Task: estimate the r2SCAN+rVV10 result for Fm-3m Ir(100) on P63/mmc RhTe(10-10).
Answer: interfacial work of separation 2.88 J m⁻², minimum distance across the interface d_min 2.46 angstrom and work function of Ir minus that of RhTe 0.91 eV

Q: What does r2SCAN+rVV10 give for the ZnSnAs2(100) [I-42d]/AlInAs2(001) [P-4m2] [zincblende (100)] interface, coincidence cell 3 (remark: not checked against measurements)?
A: The valence band discontinuity ΔEv (positive if higher in ZnSnAs2) is 0.37 eV and the conduction band discontinuity ΔEc (positive if higher in ZnSnAs2) is -0.48 eV.

Task: estimate the r²SCAN result for SiGe(001) covered by AuPb2.
Answer: specific interface energy γi 0.62 J m⁻²

Task: estimate the r²SCAN result for TiSi2 on Si(111), with segregated Pd.
Answer: specific interface energy γi 1.00 J m⁻²